DFT results

ωB97M-V/SMD//B3LYP-D4 with no outer waters gives the aqueous [SiO2F(OH)]²⁻ ion (tetrahedral coordination, spin singlet) a bond order between silicon and fluorine from Wiberg analysis of 0.50, a Si–O(oxo) Wiberg bond order of 1.02 and a Si-OH bond order (Wiberg) of 0.61.